First-principles data

When holes in Zr3Ni4Bi2Sb2 (space group I-42m) is calculated with r2SCAN with spin–orbit coupling (remark: The undoped crystal's own electrons and holes change the coefficient by 10 μV/K or more up to 10¹⁸ per cm³ at 600 K and up to 10¹⁹ at 900 K, and the second set's often at heavier doping and lower temperature too. Those values, of which some even have their sign reversed, hang on the gap, and on giving electrons and holes the same relaxation time. HSE06 gives these bands a gap of 0.59 eV), the Seebeck coefficient at 600 K (doping 1e+18 per cm³) is 383 μV/K, the Seebeck coefficient at 600 K (doping 1e+19 per cm³) is 410 μV/K, the Seebeck coefficient at 600 K (doping 1e+20 per cm³) is 218 μV/K and the Seebeck coefficient at 600 K (doping 1e+21 per cm³) is 78 μV/K.

When electrons in Ti3Sn2O10 (space group Cmm2) is calculated with HSE06 with spin–orbit coupling, the Seebeck coefficient at 600 K (doping 1e+18 per cm³) is -599 μV/K, the Seebeck coefficient at 600 K (doping 1e+19 per cm³) is -402 μV/K, the Seebeck coefficient at 600 K (doping 1e+20 per cm³) is -213 μV/K and the Seebeck coefficient at 600 K (doping 1e+21 per cm³) is -86 μV/K.

We ran HSE06 with spin–orbit coupling on hole-type charge carriers in tetragonal InAsS₄ (space group I4̄, #82) and found that its Seebeck coefficient at 600 K (doping 1e+18 per cm³) is 741 μV/K, its Seebeck coefficient at 600 K (doping 1e+19 per cm³) is 543 μV/K, its Seebeck coefficient at 600 K (doping 1e+20 per cm³) is 349 μV/K and its Seebeck coefficient at 600 K (doping 1e+21 per cm³) is 179 μV/K.

When electrons in Sr3AlO4F (space group I4/mcm) is calculated with HSE06 with spin–orbit coupling, the Seebeck coefficient at 600 K (doping 1e+18 per cm³) is -466 μV/K, the Seebeck coefficient at 600 K (doping 1e+19 per cm³) is -272 μV/K and the Seebeck coefficient at 600 K (doping 1e+20 per cm³) is -105 μV/K.

When electrons in CdZn2O3 (space group Cc) is calculated with HSE06 with spin–orbit coupling, the Seebeck coefficient at 600 K (doping 1e+18 per cm³) is -387 μV/K, the Seebeck coefficient at 600 K (doping 1e+19 per cm³) is -199 μV/K and the Seebeck coefficient at 600 K (doping 1e+20 per cm³) is -65 μV/K.

When negative charge carriers (e⁻) in tetragonal ZnInAlSe₄ (space group I4̄, #82) is calculated with HSE06 with spin–orbit coupling, the Seebeck coefficient at 600 K (doping 1e+18 per cm³) is -376 μV/K, the Seebeck coefficient at 600 K (doping 1e+19 per cm³) is -189 μV/K and the Seebeck coefficient at 600 K (doping 1e+20 per cm³) is -66 μV/K.

We ran r2SCAN with spin–orbit coupling on negative charge carriers (e⁻) in vacancy-ordered double perovskite cesium hexachlorotitanate and found that its Seebeck coefficient at 600 K (doping 1e+18 per cm³) is -803 μV/K, its Seebeck coefficient at 600 K (doping 1e+19 per cm³) is -605 μV/K, its Seebeck coefficient at 600 K (doping 1e+20 per cm³) is -406 μV/K and its Seebeck coefficient at 600 K (doping 1e+21 per cm³) is -209 μV/K.

We ran HSE06 with spin–orbit coupling on electrons in PdP2 (space group C2/c) and found that its Seebeck coefficient at 600 K (doping 1e+18 per cm³) is -533 μV/K, its Seebeck coefficient at 600 K (doping 1e+19 per cm³) is -339 μV/K, its Seebeck coefficient at 600 K (doping 1e+20 per cm³) is -173 μV/K and its Seebeck coefficient at 600 K (doping 1e+21 per cm³) is -74 μV/K.